Computed values

crystal	space group	functional	largest harvesting figure e31,f²/ε [GPa]	hydrostatic piezoelectric coefficient [pC/N]	largest piezoelectric shear coefficient [pC/N]	largest coupling of a shear thickness vibration [%]
AlNaS2	C2/c	a symmetry test for piezoelectricity	0.0	0.0	0.0	0.0